Compound  Symmetry  Theory  Result
PbAmI4  C2/m  r2SCAN+rVV10  sizes of spin moments (with spin-orbit coupling, Am) 6.50 μB
Ti3Fe8Sn  R3m  r2SCAN meta-GGA  sizes of spin moments (with spin-orbit coupling, Fe) 2.56 μB; net spin moment (with spin-orbit coupling) 15.28 μB per formula unit
CrTeS4  P2/m  r2SCAN+rVV10  sizes of spin moments (with spin-orbit coupling, Cr) 2.54 μB; sizes of spin moments (with spin-orbit coupling, S) 0.14 μB
GdNpO4  P4/mmm  r2SCAN+U  sizes of spin moments (with spin-orbit coupling, Gd) 6.84 μB; sizes of spin moments (with spin-orbit coupling, Np) 1.81 μB; net spin moment (with spin-orbit coupling) 8.85 μB per formula unit
CuAlCr4Te8  F-43m  r2SCAN+rVV10  sizes of spin moments (with spin-orbit coupling, Cr) 3.14 μB
Ca4PuTe5  I4/mmm  r2SCAN+rVV10  sizes of spin moments (with spin-orbit coupling, Pu) 5.20 μB; net spin moment (with spin-orbit coupling) 5.76 μB per formula unit
PdAuF4  C2/c  r2SCAN meta-GGA  sizes of spin moments (with spin-orbit coupling, Pd) 0.85 μB
NaNpI6  R-3  r2SCAN+U  sizes of spin moments (with spin-orbit coupling, Np) 2.91 μB
Ni6RuPt  P4/mmm  r2SCAN meta-GGA  sizes of spin moments (with spin-orbit coupling, Ni) 0.95 μB; sizes of spin moments (with spin-orbit coupling, Ru) 1.67 μB; sizes of spin moments (with spin-orbit coupling, Pt) 0.29 μB; net spin moment (with spin-orbit coupling) 7.27 μB per formula unit
Tl3Mn2HfSe6  C2/m  r2SCAN+rVV10  sizes of spin moments (with spin-orbit coupling, Mn) 4.26 μB; net spin moment (with spin-orbit coupling) 9.14 μB per formula unit
TiFe2Ir  F-43m  r2SCAN meta-GGA  sizes of spin moments (with spin-orbit coupling, Ti) 0.47 μB; sizes of spin moments (with spin-orbit coupling, Ir) 0.49 μB; net spin moment (with spin-orbit coupling) 5.02 μB per formula unit
CuCm3SnS7  P6_3  r2SCAN meta-GGA  sizes of spin moments (with spin-orbit coupling, Cm) 6.53 μB; net spin moment (with spin-orbit coupling) 6.84 μB per formula unit
K4PuO5  P-1  r2SCAN+U  sizes of spin moments (with spin-orbit coupling, Pu) 1.90 μB; net spin moment (with spin-orbit coupling) 1.88 μB per formula unit
Li3GdAt6  C2  r2SCAN+rVV10  sizes of spin moments (with spin-orbit coupling, Gd) 6.99 μB; net spin moment (with spin-orbit coupling) 6.99 μB per formula unit
Rb3AcPu2S6  C2/m  r2SCAN+rVV10  sizes of spin moments (with spin-orbit coupling, Pu) 4.59 μB; net spin moment (with spin-orbit coupling) 9.71 μB per formula unit
NpTeCl  Pmmn  r2SCAN+rVV10  sizes of spin moments (with spin-orbit coupling, Np) 3.54 μB